First-principles data

Compound, Symmetry, Method, Computed E_gap [eV], measured
calcium titanium oxide (CaTiO₃), R3c, SCAN0, 5.5, "CaTiO3 (perovskite, Pnma): band gap = 3.49 eV (commercial sample)"
Zr₄InO₂S, P6̄m2, r2SCAN meta-GGA, 0.0, -